Simulation summary

Compound; System; Method; Remark; Φ_bare [eV]
bare Al(111); ordered monolayer of the carboxylic acid C11H5F17O2 (R-COOH → RCOO* + ½ H2, R = 1H,1H,2H,2H-perfluorodecyl), 3.63 molecules per nm², 1 per cell; r2SCAN+rVV10 on rev-vdW-DF2 geometries; not checked against measurements; 4.17